| compound | system | theory | remark | bond dissociation energy at 0 K [eV] |
|---|---|---|---|---|
| dissociation of gaseous Ni(CO)$_2$(NH$_3$) into Ni(CO)(NH$_3$) and CO | - | CCSD(T)//ωB97X-D3(BJ) | not checked against measurements | 1.11 |
| dissociation of gaseous BCl$_3$(NH$_3$) into BCl$_3$ and NH$_3$ | - | ωB97M-V//ωB97X-D3(BJ) | not checked against measurements | 0.99 |
| cleavage of the IrCl₂(NH₂)–Cl bond in gas-phase IrCl₃(NH₂) | - | PBE0-D3(BJ)//ωB97X-D3(BJ) | not checked against measurements | 2.46 |
| the gas-phase dissociation SnHMe3 → SnMe3 + H | - | B2GP-PLYP-D3(BJ)//ωB97X-D3(BJ) | not checked against measurements | 3.16 |
| InH(OH$_2$) + H channel of gas-phase InH$_2$(OH$_2$) dissociation | - | CCSD(T)//ωB97X-D3(BJ) | not checked against measurements | 1.46 |
| gas-phase dissociation AlMe2Ph → AlMePh + CH3 | - | CCSD(T)//ωB97X-D3(BJ) | not checked against measurements | 3.58 |
| the gas-phase dissociation GaCl3(PMe3) → GaCl2(PMe3) + Cl | - | PBE0-D3(BJ)//ωB97X-D3(BJ) | not checked against measurements | 4.43 |
| dissociation of gaseous La(SiH$_3$)Cl$_2$ into LaCl$_2$ and SiH$_3$ | - | r2SCAN-D4//ωB97X-D3(BJ) | not checked against measurements | 2.19 |
| the gas-phase dissociation Hf(NMe2)2(OiPr) → Hf(NMe2)2 + OiPr | - | PBE0-D3(BJ)//ωB97X-D3(BJ) | not checked against measurements | 5.01 |
| gas-phase dissociation SiMe2(OMe)2 → SiMe(OMe)2 + CH3 | - | CCSD(T)//ωB97X-D3(BJ) | not checked against measurements | 4.09 |
| dissociation of gaseous TiCl$_4$(NH$_3$) into TiCl$_4$ and NH$_3$ | - | B2GP-PLYP-D3(BJ)//ωB97X-D3(BJ) | not checked against measurements | 0.65 |
| the gas-phase dissociation SiCl2(NH2) → SiCl2 + NH2 | - | B2GP-PLYP-D3(BJ)//ωB97X-D3(BJ) | not checked against measurements | 2.77 |
| gas-phase dissociation GaMe2I → GaMeI + CH3 | - | r2SCAN-D4//ωB97X-D3(BJ) | not checked against measurements | 2.87 |
| C$_2$F$_5$ + H channel of gas-phase C$_2$HF$_5$ dissociation | parent molecule: pentafluoroethane | B2GP-PLYP-D3(BJ)//ωB97X-D3(BJ) | not checked against measurements | 4.29 |
| gas-phase dissociation Ir(thd)(CO) → Ir(thd) + CO | thd: 2,2,6,6-tetramethyl-3,5-heptanedionato | PBE0-D3(BJ)//ωB97X-D3(BJ) | not checked against measurements | 3.27 |
| the gas-phase dissociation ScOBr → ScBr + O | - | CCSD(T)//ωB97X-D3(BJ) | not checked against measurements; some of this molecule's thresholds have a large triples correction; a ground state's spin is unsure | 7.34 |
| the gas-phase dissociation Si(NMe2)(OMe)3 → Si(NMe2)(OMe)2 + OCH3 | - | B2GP-PLYP-D3(BJ)//ωB97X-D3(BJ) | not checked against measurements | 5.24 |
| gas-phase dissociation AsH2(tBu) → AsH2 + tBu | - | r2SCAN-D4//ωB97X-D3(BJ) | not checked against measurements | 2.12 |
| gas-phase atomization of PbCl to Pb + Cl | - | PBE0-D3(BJ)//ωB97X-D3(BJ) | not checked against measurements; an atom's spin-orbit lowering may be too small | 3.31 |
| gas-phase dissociation SnH2(vinyl) → SnH(vinyl) + H | - | CCSD(T)//ωB97X-D3(BJ) | not checked against measurements | 1.91 |
| gas-phase dissociation SiCl2(NCMe) → SiCl(NCMe) + Cl | NCMe: acetonitrile | PBE0-D3(BJ)//ωB97X-D3(BJ) | not checked against measurements | 3.95 |
| ScI + I channel of gas-phase ScI$_2$ dissociation | - | ωB97M-V//ωB97X-D3(BJ) | not checked against measurements; a ground state's spin is unsure | 3.66 |
| the gas-phase dissociation Mo(MeCp)(CO)(NO) → Mo(CO)(NO) + MeCp | - | ωB97M-V//ωB97X-D3(BJ) | not checked against measurements; the double hybrid and the other functionals disagree; a ground state's spin is unsure | 4.56 |
| ZrCl$_3$(C$_2$H$_4$) + Cl channel of gas-phase ZrCl$_4$(C$_2$H$_4$) dissociation | - | r2SCAN-D4//ωB97X-D3(BJ) | not checked against measurements | 3.91 |
| gas-phase dissociation Te(tBu)F → Te(tBu) + F | - | r2SCAN-D4//ωB97X-D3(BJ) | not checked against measurements | 3.61 |
| gas-phase dissociation GeH(OMe) → GeH + OCH3 | - | r2SCAN-D4//ωB97X-D3(BJ) | not checked against measurements | 3.62 |
| gas-phase dissociation SnMe2F2 → SnMeF2 + CH3 | - | PBE0-D3(BJ)//ωB97X-D3(BJ) | not checked against measurements | 2.85 |
| gas-phase dissociation TaF4(NHtBu) → TaF3(NHtBu) + F | - | PBE0-D3(BJ)//ωB97X-D3(BJ) | not checked against measurements | 6.01 |
| CCl$_2$I + F channel of gas-phase CFCl$_2$I dissociation | - | CCSD(T)//ωB97X-D3(BJ) | not checked against measurements | 4.39 |
| gas-phase dissociation Al(vinyl) → Al + C2H3 | - | CCSD(T)//ωB97X-D3(BJ) | not checked against measurements | 3.42 |
| gas-phase dissociation EtSH → CH3CH2S + H | parent molecule: ethanethiol | B2GP-PLYP-D3(BJ)//ωB97X-D3(BJ) | not checked against measurements | 3.56 |
| the gas-phase dissociation GeCl2(py) → GeCl(py) + Cl | py: pyridine | B2GP-PLYP-D3(BJ)//ωB97X-D3(BJ) | not checked against measurements | 4.05 |